rev-vdW-DF2//r2SCAN+rVV10 predicts that the reaction O-SiMe2(NMe2)* + H → O-SiMe2* + HNMe2 (ligand's removal by a hydrogen atom; following O-H* + SiMe2(NMe2)2 → O-SiMe2(NMe2)* + HNMe2; the grafted Si is bonded to one O of the surface) on α-cristobalite SiO2(101) with 4.9 single silanols per nm² (1.63 nm² cell) (remark: not checked against measurements) has an adsorption energy before reaction (negative if bound) of -0.09 eV and a reaction energy (from the separated reactants to the separated products) of 0.22 eV.
r2SCAN + T-matrix and Boltzmann transport predicts that vanadium incorporated on the silicon sublattice in β-silicon nitride (orientation-averaged, defect charge -1, spin moment 2 μ$_B$, concentration 1·10²⁰ cm⁻³, neglecting scattering by free electrons and holes) (remark: this method missed its lab check on dopants that give free carriers; leaves out scattering by the defect's spin or reorientation; this method makes the pure crystal's conductivity far too high) has a lattice thermal conductivity at 300 K (with only the defect's mass change) of 162 W/(m K).
transition-state theory on r2SCAN+rVV10 with PBEsol's prefactor predicts that the Ru monomer at an A step (square microfacet) on Ru(0001), with Ti at every third edge site (remark: this method missed its lab check on barriers; the adatom is metastable, as it's lower once it enters or rearranges the surface; the slab's magnetism may be an artefact; the added element's arrangement is assumed) has a rate per path of hopping along the step's foot (25 °C) of 1.2e-08 s⁻¹, a rate per path of hopping along the step's foot (100 °C) of 0.00016 s⁻¹, a rate per path of hopping along the step's foot (250 °C) of 8.4 s⁻¹ and a rate per path of hopping along the step's foot (400 °C) of 3400 s⁻¹.
r2SCAN+rVV10 predicts that a parallel bilayer of WS2 with its upper layer shifted 1/6 of the cell's long diagonal from AbA AbA stacking (under a vertical pressure of 2 GPa, sites lettered from the bottom, anions in capitals, AbA BcB is at 1/3) (remark: not checked against measurements) has an energy (enthalpy) relative to AbA BcB stacking of 76.60 meV per unit cell, an interlayer spacing between the facing atomic planes of 3.246 Å and an electrostatic potential step (vacuum above minus below) of -14.9 mV.
LAK ΔSCF on r2SCAN geometries predicts that an O atom (neighbours Zn at 1.94 Å (which has 4 O), Zn at 2.10 Å (5 O), In at 2.13 Å (4 O), In at 2.18 Å (5 O); 2.85 Å from the defect) at interstitial H (charge -1; as H on metal; nearest metals In at 1.9 Å, Zn at 1.9 Å, Zn at 3.0 Å, In at 3.1 Å and In at 3.3 Å) in non-crystalline In–Ga–Zn oxide with [In]:[Ga]:[Zn] = 5:1:6 (remark: not checked against measurements; a learned potential made the glass; usually not the lowest form at this charge; without the cell's charged background, about 0.2 eV higher per unit of positive charge) has a core-level O 1s binding-energy shift (relative to its element's mean in the defect-free film) of -0.37 eV.
r2SCAN+rVV10 gives Si$_{0.5}$Ge$_{0.5}$(100)-(2×1) with H-capped dimers (one H per dimer atom) and adsorbed H$_2$O$_2$ (non-dissociative adsorption, θ = 0.82 nm⁻²) (remark: not checked against measurements; one random arrangement of the alloy; at best metastable, as a reacted form is lower in r2SCAN+rVV10) an adsorption energy (negative if bound) of -0.31 eV.
r2SCAN+rVV10 gives one Pt atom on free-standing pristine monolayer h-BN, at 6% biaxial tension (remark: this method missed its lab check) a binding energy (at its deepest site, against the free atom, positive if bound) of 2.19 eV, an energy relative to the free atom (at the transition state for passing through) of 1.36 eV, an energy relative to bulk Pt (at its deepest site) of 3.92 eV and an energy relative to bulk Pt (at the transition state for passing through) of 7.47 eV.
r2SCAN+rVV10 predicts that Ru(EtCp)2 adsorbed on TiN(111), with a full layer of O in the places of the next N, and H on one O in three (non-dissociative adsorption, θ = 0.62 nm⁻²) (remark: an idealized termination) has a shortest nonbonded distance from adsorbate H to surface Ti of 2.83 Å, a largest change in Ru-C bond length on adsorption of 0.031 Å and a largest change in C-C bond length on adsorption of 0.010 Å.
r2SCAN predicts that titanium substituting for nickel at the Σ9 (221)[1$\bar{1}$0] symmetric tilt grain boundary in CsCl-type NiAl (Γ = 1/0.74 atoms/nm²) (remark: not checked against measurements; the cut leaves faces that lie above the crystal's plain ones) has a Rice-Wang change in the work of separation per solute atom (negative if embrittling) (solute left where the cleavage finds it) of -0.32 eV, a change in the work of separation per area (solute left where the cleavage finds it) of -0.07 J/m² and a free-surface segregation energy from a substitutional site in bulk NiAl (negative if bound) (solute left where the cleavage finds it) of -1.55 eV.
r2SCAN+rVV10 gives a shorted capacitor of tetragonal (P4mm) BaTiO3 (001) between Rh-ended RhAl(001) electrodes (17 cation planes thick, ending in BaO, CsCl-type RhAl strained to fit the film, abrupt single-domain model, planes counted from the interface that the polarization points away from) (remark: not checked against measurements; the electrode is strained by up to 5.7%) a density of states at the Fermi level in cation plane 13 of 4.1e-06 per eV per cation, a density of states at the Fermi level in cation plane 14 of 0.0013 per eV per cation, a density of states at the Fermi level in cation plane 15 of 0.00036 per eV per cation, a density of states at the Fermi level in cation plane 16 of 0.021 per eV per cation and a density of states at the Fermi level in cation plane 17 of 0.042 per eV per cation.
HISS gives N on O's site in InGaZnO4 (P2/m) (with its cations ordered, on the O site with 2 Ga + 2 Zn neighbours at a mean 2.03 Å, net spin 2 μB at charge +1 and 1 μB at charge 0, in a metastable form at charge +1) (remark: one charge is never the lowest (negative U); such values missed their lab check) a vertical emission energy if radiative (electron capture at charge +1) of 1.96 eV and a vertical photoionization energy (hole release from charge +1) of 2.08 eV.
HSE06 gives polar orthorhombic (Pca21) Hf0.5Zr0.5O2 with S on 6.25% of the anion sites (zero stress, single Hf$_{16}$Zr$_{16}$O$_{60}$S$_4$ SQS, single domain, axis 1 ∥ long axis, axis 3 ∥ P (fluorite reference)) (remark: not checked against measurements) a piezoelectric constant d33 of -3.1 pm/V, a piezoelectric constant d31 of -2.1 pm/V, a piezoelectric constant d32 of -2.3 pm/V, a piezoelectric constant d15 of -1.8 pm/V, a piezoelectric constant d24 of 12.4 pm/V and a piezoelectric constant d33,f of a clamped film (along c) of -4.62 pm/V.